Calculated properties

Formula & Symmetry & Case & Theory & Result \\
\hline
Zn13Al2 & R-3m & neutral Zn vacancy (6-fold site), 30-atom cell, Al-rich & r2SCAN & ΔEf 0.67 eV \\
Rh4As4Te3Se & R3 & - & HSE06 & crystal density 8.546 g/cm³; mean nearest-neighbour (NN) spacing 2.504 Å; a-axis lattice constant 8.614 Å; unit-cell parameter c 10.64 Å; Te–neighbour distance averaged over the 4 closest atoms 2.597 Å; Se–neighbour distance averaged over the 4 closest atoms 2.548 Å \\
SrPbSn2O6 & Imm2 & neutral O vacancy (V_O) (site 2 of 3), 30 atoms per supercell & DD-r²SCANH & computed widest gap in the density of states around EF 2.288 eV; computed highest occupied to lowest unoccupied eigenvalue gap 2.288 eV \\
InGa7Te3Se5 & P3m1 & - & r²SCAN+D3(BJ) & a-axis lattice constant 3.910 Å; unit-cell parameter c 33.09 Å \\